Q: What does r2SCAN meta-GGA give for MgPdIn5 in P4/mmm?
A: The calculated band gap is 0.00 eV.